DFT results

compound & case & functional & remark & stable charge state q at E_F = E_V (GaN) [e] & stable charge state at the CBM of GaN [e] \\
\hline
O on N's site with added H near the interface of Al2O3 on GaN(0001) & 6.2 Å into the GaN from interface 2, the N face, (000-1), of GaN against Al2O3 & r²SCAN & one site in one model; shallow levels aren't counted; the passivant doesn't stay bonded at the defect & 2 & 0.00 \\